r²SCAN+D3(BJ)+SOC gives Mg4Pd3Cu (space group Pmmm) a DOS near E_F (about ±0.4 eV) of 0.339 states/eV per atom.
HSE06 predicts that Mg4SSe3 (space group Amm2) has a calculated E_g of 3.67 eV.
PBEsol predicts that titanium(III) nitride (TiN) (space group P63/mmc) (at 1.5 GPa) (remark: doubtful) has an avg. Fermi velocity v_F of 3.605 10⁵ m/s.
PBEsol predicts that InAl3As4 (space group I4/mmm) has a volume per atom of 19.4 Å³ per atom.
AM05 predicts that RbKZnS (space group F-43m) (remark: doubtful) has an average electron effective mass of 0.39 m_e.
PBEsol predicts that CaZnAs (space group C2/m) has a compression modulus of 56 GPa.
PET-OMat-S (machine-learned potential) gives IrGa2Al6 (space group P-62m) a VRH shear modulus G of 30.22 GPa, an isotropic Young's modulus in the Voigt–Reuss–Hill (VRH) scheme of 81.01 GPa, a C11 of 147.1 GPa, a C12 of 57.72 GPa, a C13 of 63.62 GPa and a C33 of 105.0 GPa.
r²SCAN gives In3AlP2Sb2 (space group Cm) a calculated E_g of 0.52 eV.
HSE12 predicts that Au2CuPbTe4 (space group I-42m) has a calculated E_g of 0.00 eV.
HISS predicts that ZrTi3B2 (space group Cm) has a calculated E_g of 0.00 eV.
MACE-MPA-0 (machine-learned potential) gives Rb3FeH6 (space group Fm-3m) a volume per atom of 15.4 Å³ per atom.
PET-OMAD-S (machine-learned potential) predicts that RbGeBi (space group P63mc) (+3.6% shear strain between [1-100] and [0001]) has an E_strain of 1.512 meV per atom and a shearing stress of 0.354 GPa.
HISS+SOC predicts that Ti8MnWCo2 (space group C2/m) (+1.5% shear strain between [100] and [010]) has a DOS near E_F (about ±0.4 eV) of 0.769 states/eV per atom.
SevenNet-0 (machine-learned potential) gives RuWO4 (space group I41md) a wavenumber of the lowest-lying optical phonon at the Brillouin zone centre (negative if imaginary) of 90.57 1/cm.
HSE06+D3 gives N (space group Immm) (at 6 GPa) an average electron effective mass of 1.26 m_e.
r²SCAN predicts that Cu6InSn (space group P-6m2) (-0.75% biaxial strain in the (0001) plane) has a strain along the (0001) plane normal of 0.597 %.
vdW-DF-cx gives KLaSn2O6 (space group P4/mmm) (-2.4% uniaxial strain along [100]) (remark: doubtful) a m_h* (harmonic average over directions) of 2.708 m_e.
SevenNet-l3i5 (machine-learned potential) gives Sr2Mg2ZnAu3Ga4 (space group Cm) a volume per atom of 22.2 Å³ per atom.
PBEsol predicts that CrCo2 (space group Cm) has a magnetization M of 0.14 Bohr magnetons per atom.
DD-r²SCANH predicts that Sc2In2AlN5 (space group R3m) has a calculated minimum direct band gap of 2.756 eV.
r²SCAN predicts that NaC9H7O7 (space group P-1) (-0.5% uniaxial strain along [001]) has a calculated E_g of 3.51 eV.
rVV10 gives C2H6I5SeTa (space group Cmc21) a formation energy from the elements of -0.43 eV atom⁻¹.
MVS gives Ba2CoOsO6 (space group P4/mmm) (P4/mmm order with 67% unlike pairs) a DOS near E_F (about ±0.4 eV) of 0.397 states/eV per atom, an electron spin polarization in an energy window around E_F of 11.98 % and a maximum local spin moment of 3.023 μB.
GW (G0W0@r²SCAN) predicts that HAlS2 (space group Pmn21) (remark: doubtful) has a power reflection coefficient at 589 nm of 14.23 %, an index of refraction at 589 nm of 2.212 and a k (589 nm) of 0.000.
PBEsol predicts that BaEr2PdO5 (space group Immm) has a magnetization M of 0.52 Bohr magnetons per atom.
mBEEF gives HfW2N3 (space group P21/m) a formation energy from the elements of -0.51 eV atom⁻¹.
mBEEF gives RuCu2 (space group P-3m1) (on the lattice of NiCu2) a calculated E_g of 0.00 eV.
HSE06 gives NaYIn2I6 (space group R3) a theoretical density of 4.158 g cm⁻³, a mean nearest-neighbor separation of 3.134 angstrom, a unit-cell edge length a of 8.440 angstrom, a unit cell dimension c of 21.42 angstrom and an average distance from the Na site to its 6 nearest neighbors of 3.256 angstrom.
HSE06 gives M'-type lutetium orthotantalate (-1% biaxial strain in the (100) plane) a calculated minimum direct band gap of 5.978 eV.
HSE06 gives C12H20CoN2O12 (space group C2/m) (at 2 GPa) a magnetization M of 0.06 Bohr magnetons per atom.
Experiment gives SnSe (Pnma) a refractive index of 3.8 (at 589 nm). SCAN predicts that stannous selenide (SnSe) (space group I4/mmm) (remark: doubtful) has an index of refraction at 589 nm of 4.581.
PBEsol gives MgRh4ZnGa2 (space group P4/mmm) (P4/mmm order with 33% unlike pairs) a DOS near E_F (about ±0.4 eV) of 0.312 states/eV per atom and a total energy with respect to the P4/mmm configuration with 100% unlike-atom pairs of 13.94 meV per atom.